Calculated properties

compound & symmetry & case & method & remark & result \\
\hline
bis(1-dimethylamino-2-methyl-2-propoxo)tin adsorbed on bare Cu(111) & - & molecular adsorption, coverage 0.67 nm⁻² & r²SCAN+rVV10 & partly dissociated, with a bond stretched by over 18% & shortest bond from adsorbate Sn to surface Cu 2.48 Å; shortest bond from adsorbate N to surface Cu 2.32 Å; shortest bond from adsorbate O to surface Cu 2.19 Å; largest change in Sn-N bond length on adsorption 1.667 Å; largest change in C-O bond length on adsorption 0.026 Å; largest change in Sn-O bond length on adsorption -0.016 Å \\
surface reaction CH2C* → CHC* + H* on the Ni-terminated δ-Ni2Si(100) surface (axes b < a < c) & - & - & RPBE//rev-vdW-DF2 & - & activation barrier from the adsorbed reactant 1.16 eV \\
gaseous [TiEt4]2 & - & - & PBE0-D3(BJ) & - & dipole moment 0.07 D; HOMO energy -6.84 eV; calculated HOMO-LUMO gap 5.66 eV; zero-point energy 1329.8 kJ/mol; standard entropy at 298 K 901 J/(mol K); harmonic wavenumber of the strongest infrared band 547 cm-1 \\
4H-SiC(0001), with one OH on each top Si atom & - & C atom (bonded to 3 H and O; one of 4 alike) of intact adsorbed Hf(OMe)4, coverage 1.02 per nm² & HSE06 ΔSCF on r²SCAN+rVV10 geometries & not checked against measurements; an idealized termination & core-level C 1s binding-energy shift (relative to C bonded to 3 H and O in gaseous Hf(OMe)4) -1.43 eV \\
amorphous phase of In-Ga-Zn-O with 1:2:1 cation stoichiometry & - & O atom (bonded to 2 In, 1 Ga and 1 Zn; 3.77 Å from the defect) at interstitial H (charge +1; as a hydroxyl; nearest metals In at 2.7 Å, Ga at 2.9 Å, In at 2.9 Å, Ga at 3.2 Å and Ga at 3.3 Å) & r²SCAN & such values missed their lab check; a learned potential made the glass; includes a lasting rearrangement of the glass & quadrupole coupling C_Q of ¹⁷O -0.76 MHz; field-gradient asymmetry η 0.74 \\
RuAl & Pm-3m & argon interstitial, lowest-energy site, Ar coordinated by 4 Al and 4 Ru & r²SCAN & - & Bader charge of Ar -0.50 e; Bader volume of Ar 13.5 Å³ \\
the gas-phase reaction Hf(NMe2) → Hf + NMe2 & - & - & CCSD(T)//PBE0-D3(BJ) & not checked against measurements; spin-orbit coupling is treated only roughly & bond dissociation enthalpy at 298 K 353.9 kJ/mol \\
amorphous In-Ga-Zn oxide (In:Ga:Zn = 4:2:3) & - & O atom (neighbours Ga at 1.93 Å (which has 4 O), Zn at 1.94 Å (3 O), Zn at 2.00 Å (4 O), Zn at 2.16 Å (4 O); 2.61 Å from the defect) at an O vacancy (charge +2; the missing O was bonded to 2 In and 2 Zn; nearest metals Zn at 2.3 Å, In at 2.5 Å, Zn at 2.6 Å, In at 3.1 Å and In at 3.3 Å), 1 eV broadening, energy scale calibrated to ZnO's measured peak & r²SCAN with a full core hole & not checked against measurements; a learned potential made the glass & peak cross-section of the O K-edge absorption (1st of 3 peaks) 1.32 Mb; peak cross-section of the O K-edge absorption (2nd of 3 peaks) 0.78 Mb; peak cross-section of the O K-edge absorption (3rd of 3 peaks) 0.57 Mb \\
gas-phase dissociation TiCl2(OMe)2⁺ → TiCl(OMe)2⁺ + Cl & - & - & ωB97M-V//ωB97X-D3(BJ) & not checked against measurements & dissociation energy at 0 K 1.51 eV \\
La2B3Br & P-6m2 & r2SCAN-relaxed structure & r²SCAN + spin-orbit coupling + Boltzmann transport with a constant mean free path & the same calculation in r2SCAN missed its lab check; the mean Hall coefficient's sign depends on the scattering that is assumed & ordinary weak-field Hall coefficient at 295 K (negative if electron-like) (field along a) -9.35 ×10⁻¹⁰ m³/C; ordinary weak-field Hall coefficient at 295 K (negative if electron-like) (field along c) 1.97 ×10⁻¹⁰ m³/C; ordinary weak-field Hall coefficient at 295 K (negative if electron-like) (averaged over directions) -5.58 ×10⁻¹⁰ m³/C \\
GaN(0001) 2×2 (N adatoms, H-covered) & - & reaction B(C2H5)3(g) + H* → B(C2H5)2* + C2H6(g) (exchange with a surface group; the molecule's C atom bonds to the surface group's H atom, and the rest of the molecule stays on the surface) at a surface N adatom, surface cell area 1.05 nm² & HSE06-D3(BJ)//r²SCAN+rVV10 & not checked against measurements & adsorption energy before reaction (negative if bound) -1.63 eV; reaction energy (from the separated reactants to the separated products) -1.50 eV; reaction energy (from the separated reactants to the adsorbed products, before desorption) -1.89 eV; desorption energy of the gaseous product 0.39 eV \\
gas-phase reaction WO2(NEt2)2 → WO2(NEt2) + NEt2 & - & - & ωB97M-V//PBE0-D3(BJ) & not checked against measurements & bond dissociation enthalpy at 298 K 360.6 kJ/mol; Gibbs energy of reaction at 298 K and 1 bar 298 kJ/mol; Gibbs energy of reaction at 500 K and 1 bar 254 kJ/mol; Gibbs energy of reaction at 700 K and 1 bar 211 kJ/mol \\